Computed values

Formula; Symmetry; Case; Theory; Result
ordered CuS0.5Te0.5; No. 99; two-dimensional (2D) nanosheet, 3 layers; r2SCAN+D3(BJ); "average nearest-neighbor distance 2.358 Å; geometric thickness (center to center of the outermost atoms) 14.43 Å; average interlayer spacing 5.619 Å"
V-Mo-Au compound V2MoAu; -; film, in (100) orientation,, about 9 Å thick (on the ordered crystal's own axes), with Cu for the outermost Au; GGA-PBEsol; "average nearest-neighbor distance 2.540 Å; geometric thickness (center to center of the outermost atoms) 7.748 Å; nearest-neighbor distance between a substituted site and the rest of the film 2.521 Å"
Ag-Cu compound AgCu7; No. 139; (100) surface plane, 3.7 Å film; r²SCAN; "average nearest-neighbor distance 2.454 Å; geometric slab thickness excluding atomic radii 2.845 Å; min. internuclear distance 2.405 Å"
Sc-Ni-Al compound ScNi2Al; No. 225; (110) surface plane, 8.5 Å film; r²SCAN; "average nearest-neighbor distance 2.500 Å; geometric slab thickness excluding atomic radii 6.688 Å; min. internuclear distance 2.448 Å"
CaIn3Bi2; C2/c; (100) surface, 10.6 Å film; r²SCAN; "average nearest-neighbor distance 3.116 Å; geometric slab thickness excluding atomic radii 8.889 Å; min. internuclear distance 3.039 Å"
Ga2NAs(11-20) surface; No. 160; 7.2 Å film; r²SCAN; "average nearest-neighbor distance 2.041 Å; geometric slab thickness excluding atomic radii 6.605 Å; min. internuclear distance 1.883 Å"
magnesium iridium phosphide (MgIrP); No. 14; (010) surface plane, 7.7 Å film; r²SCAN; "average nearest-neighbor distance 2.407 Å; geometric slab thickness excluding atomic radii 6.466 Å; min. internuclear distance 2.254 Å"
Zn5Se3Te2; R3m; (11-20) surface, 6.2 Å film; HSE; "average nearest-neighbor distance 2.474 Å; geometric slab thickness excluding atomic radii 4.771 Å; min. internuclear distance 2.395 Å"
Sc-Ru-Pd compound Sc4RuPd3; No. 123; (110) surface plane, 6.8 Å film; r²SCAN; "average nearest-neighbor distance 2.729 Å; geometric slab thickness excluding atomic radii 4.630 Å; min. internuclear distance 2.622 Å"
LaAgOSe(100) surface; No. 129; 10.2 Å film; HSE; "average nearest-neighbor distance 2.483 Å; geometric slab thickness excluding atomic radii 8.383 Å; min. internuclear distance 2.208 Å"
Mg4AgIn5; P4/mmm; (110) surface, 4.5 Å film; r²SCAN; "average nearest-neighbor distance 3.044 Å; geometric slab thickness excluding atomic radii 2.477 Å; min. internuclear distance 2.883 Å"
W-Cr compound WCr2; -; film, in (10-10) orientation,, about 8 Å thick, with Mo for the outermost Cr; GGA-PBEsol; "average nearest-neighbor distance 2.411 Å; geometric thickness (center to center of the outermost atoms) 7.411 Å; nearest-neighbor distance between a substituted site and the rest of the film 2.407 Å"
Ba2Ag2CoO2Se2(100) surface; No. 139; 4.0 Å film; GGA-PBEsol; "average nearest-neighbor distance 2.344 Å; geometric slab thickness excluding atomic radii 4.789 Å; min. internuclear distance 2.015 Å"
cesium sodium telluride (CsNaTe); No. 129; (100) surface plane, 10.5 Å film; HSE; "average nearest-neighbor distance 3.268 Å; geometric slab thickness excluding atomic radii 8.068 Å; min. internuclear distance 2.995 Å"
Sc-Pt-Ga compound ScPtGa; No. 62; (010) surface plane, 6.5 Å film; r²SCAN; "average nearest-neighbor distance 2.571 Å; geometric slab thickness excluding atomic radii 4.655 Å; min. internuclear distance 2.502 Å"
eta-AuSn4(001) surface; No. 68; 9.8 Å film; r²SCAN; "average nearest-neighbor distance 2.787 Å; geometric slab thickness excluding atomic radii 8.816 Å; min. internuclear distance 2.744 Å"
Ba2AlSiP(010) surface; No. 11; 4.3 Å film; HSE; "average nearest-neighbor distance 2.666 Å; geometric slab thickness excluding atomic radii 3.475 Å; min. internuclear distance 2.322 Å"
Cs2TaBr6; Fm-3m; (110) surface, 7.5 Å film; r²SCAN; "average nearest-neighbor distance 2.817 Å; geometric slab thickness excluding atomic radii 7.294 Å; min. internuclear distance 2.537 Å"
PuOF(100) surface; No. 129; 5.9 Å film; GGA-PBEsol; "average nearest-neighbor distance 2.309 Å; geometric slab thickness excluding atomic radii 3.770 Å; min. internuclear distance 2.194 Å"
NaLi2LaP2; P-3m1; (11-20) surface, 6.4 Å film; HSE; "average nearest-neighbor distance 2.614 Å; geometric slab thickness excluding atomic radii 4.852 Å; min. internuclear distance 2.466 Å"
LaYCu2Si2; -; (11-20) film, about 8 Å thick (on the ordered crystal's own axes), with Au for the outermost Cu; GGA-PBEsol; "average nearest-neighbor distance 2.575 Å; geometric thickness (center to center of the outermost atoms) 6.326 Å; nearest-neighbor distance between a substituted site and the rest of the film 2.435 Å"
Ti5Ni6Al; Immm; (001) surface, 17.9 Å film; r²SCAN; "average nearest-neighbor distance 2.495 Å; geometric slab thickness excluding atomic radii 16.32 Å; min. internuclear distance 2.410 Å"
Ba-Sr-In compound BaSrIn; No. 216; (110) surface plane, 5.8 Å film; r²SCAN; "average nearest-neighbor distance 3.395 Å; geometric slab thickness excluding atomic radii 3.422 Å; min. internuclear distance 3.311 Å"
Pd-Ag-Zn compound Pd6AgZn2; No. 69; (010) surface plane, 10.9 Å film; r²SCAN; "average nearest-neighbor distance 2.635 Å; geometric slab thickness excluding atomic radii 8.895 Å; min. internuclear distance 2.601 Å"